With r2SCAN, we obtain for hexagonal trilithium antimonide a mean energy of the longitudinal polar phonons of 36 meV.

Calculations on Ag5Al2F12 (space group C2/m) with r2SCAN (remark: without LO-TO splitting) yield a highest optical phonon frequency at Γ of 703 cm⁻¹.

With r2SCAN+SOC, we obtain for negative charge carriers (e⁻) in cubic LiMg₂Ga (space group Fm-3m) (remark: The undoped crystal's own electrons and holes change the coefficient by 10 μV/K or more up to 10²¹ per cm³ at 300 K, up to 10²¹ at 600 K and up to 10²¹ at 900 K, and the second set's often at heavier doping and lower temperature too. Those values hang on the overlap, and on giving electrons and holes the same relaxation time. r2SCAN can close a real gap. HSE06 gives these bands no gap) a largest ratio of power factor to scattering time at room temperature of 0.69 ×10¹⁰ W/(m K² s), a largest ratio of power factor to scattering time at 600 K of 2.3 ×10¹⁰ W/(m K² s) and a largest ratio of power factor to scattering time at 900 K of 5.1 ×10¹⁰ W/(m K² s).

With r2SCAN, we obtain for monoclinic La₂ScAlO₆ (space group P2₁/c) (temp. 300 K) a κL along a of 5.2 W/(m·K), a LTC along the b-axis of 4.9 W/(m·K) and a lattice thermal conductivity along the c axis of 4.5 W/(m·K).

With r2SCAN and r2SCAN+rVV10, we obtain for orthorhombic RbKS (space group Pnma) an optical permittivity ε_opt of 3.25, an ε_ionic of 4.32, an index of refraction (n) of 1.80, an optical anisotropy Δn of 0.012, a below-gap reflectance of 0.082 and an electronic part of the polarisability (αel) of 9.71 Å³ per formula unit.

Calculations on hole transport in rhombohedral KSb(PO₄)₂ (space group R-3) with r2SCAN+SOC yield a Seebeck coefficient (1e+18 cm⁻³ doping, 300 K) of 725 μV/K, a Seebeck coefficient (1e+19 cm⁻³ doping, 300 K) of 527 μV/K, a Seebeck coefficient (1e+20 cm⁻³ doping, 300 K) of 332 μV/K and a Seebeck coefficient (1e+21 cm⁻³ doping, 300 K) of 156 μV/K.

With HSE06+SOC, we obtain for negative charge carriers (e⁻) in hexagonal BaGa(BO₃)F₂ (space group P6₃/m) a largest ratio of power factor to scattering time at room temperature of 2.9 ×10¹⁰ W/(m K² s), a largest ratio of power factor to scattering time at 600 K of 7.9 ×10¹⁰ W/(m K² s) and a largest ratio of power factor to scattering time at 900 K of 15 ×10¹⁰ W/(m K² s).

Calculations on orthorhombic PbO (plumbous oxide) (space group Aem2) with r2SCAN and r2SCAN+rVV10 yield an optical permittivity ε_opt of 6.74, an index of refraction (n) of 2.60, an optical anisotropy Δn of 0.255, a below-gap reflectance of 0.197, an electronic part of the polarisability (αel) of 5.86 Å³ per formula unit and a highest polar LO phonon frequency of 533 cm⁻¹. Measurements on PbO (litharge, P4/nmm) find a refractive index of 2.665. Measurements on PbO (massicot, Pbcm) find a size of the birefringence of 0.2.

With r2SCAN, we obtain for hexagonal Mg₂Ni an electron-phonon coupling parameter λep of 0.27, a share of the total EPC constant due to the three lowest-frequency phonon branches of 16 %, a superconducting critical temperature Tc of 0.00 K, an anisotropic superconducting transition temperature of 0.00 K, a Sommerfeld constant γ including the electron-phonon factor (1 + λ) of 4.2 mJ/(K² mol of formula units) and a sum of the spin-up and spin-down DOS at the Fermi energy of 0.47 per eV per atom.

With r2SCAN+rVV10 and r2SCAN, we obtain for cubic BaSrAgBi (space group F-43m) (remark: signs depend on the cell's orientation) a piezoelectric stress coefficient e14 of 0.05 C/m².

With r2SCAN, we obtain for hexagonal DyMgIn (space group P-62m) a Drude plasma frequency in the a direction of 1.4 eV and a plasma energy along the c axis of 2.4 eV.

With HSE06+SOC, we obtain for hole transport in monoclinic La₂P₃N₇ (space group C2/c) a largest ratio of power factor to scattering time at room temperature of 17 ×10¹⁰ W/(m K² s), a largest ratio of power factor to scattering time at 600 K of 27 ×10¹⁰ W/(m K² s) and a largest ratio of power factor to scattering time at 900 K of 31 ×10¹⁰ W/(m K² s).